Simulation summary

Within transition-state theory on ωB97M-V//r2SCAN+rVV10, triethylaluminium adsorbed on a full inhibitor layer of (dimethylamino)trimethylsilane (bound by SiMe3(NMe2) + H* → SiC3H9* + C2H7N; 2.8 per nm²) on amorphous SiO2 with 4.1 OH per nm² (1.45 nm² cell) (remark: not checked against measurements; one patch of a glass that a learned potential made; the slab has a lower form; with estimated vibrations) is found to have an activation energy for molecular desorption from the Arrhenius equation at 250 °C of 0.68 eV, a log10 of the molecular desorption rate constant in s⁻¹ at 150 °C of 9.4, a log10 of the molecular desorption rate constant in s⁻¹ at 250 °C of 11.0 and a log10 of the molecular desorption rate constant in s⁻¹ at 350 °C of 12.0.